{"compound": "cesium barium cadmium sulfide Cs₂BaCd₂S₄", "space_group": "C2/m", "method": "PBEsol", "formation energy per atom [eV atom⁻¹]": -1.20}